Ba3LuO9Sb2 (I4/mmm, no. 139)
functional: r²SCAN
net spin moment: 0.00 μB/atom

SrPdP (P-6m2)
functional: r²SCAN
density ρ: 5.65 g/cm^3
energy above the convex hull of competing phases: -50 meV/atom
cohesive energy E_c: 4.21 eV atom⁻¹
total DOS at the Fermi energy: 0.44 per eV per atom

yttrium gold oxide YAuO2 (R-3m, no. 166), temperature: 300, grain: 20
functional: Boltzmann equation in r²SCAN
mean κ_lat at room temperature obtained by solving the phonon Boltzmann equation with r2SCAN force constants: 5.39 W m-1 K-1
worst-direction phonon thermal conductivity k_ph at room temperature (Boltzmann transport, r2SCAN): 4.08 W m-1 K-1
κ_ph anisotropy ratio (max/min, 300 K, r2SCAN-BTE): 1.48
mean ratio of phonon line width to phonon frequency at room temperature (DFT-BTE, r2SCAN): 6.2 %
coherence fraction κ_C/(κ_P + κ_C) at room temperature from r2SCAN BTE calculations: 3 %
r2SCAN lattice thermal conductivity at room temperature for a grain size of 20 nm: 3.2 W m-1 K-1

Cl3Cs2F3Pt (R3m, no. 160)
functional: r²SCAN+rVV10
density ρ: 4.47 g/cm^3
energy above the convex hull of competing phases: 49 meV/atom
cohesive energy E_c: 3.55 eV atom⁻¹

ScGa2Cl4F (P4/mmm)
functional: r²SCAN+rVV10
volume: 24.7 Å³/atom

Sc2Be2P3 (R-3m)
functional: linear response in PBEsol
λ: 0.16

intermetallic Na3Hg (P6_3/mmc, no. 194)
functional: r²SCAN+rVV10
net spin moment: 0.00 μB/atom

C2NTh2 (C2/m, no. 12)
functional: linear response in PBEsol
λ: 0.43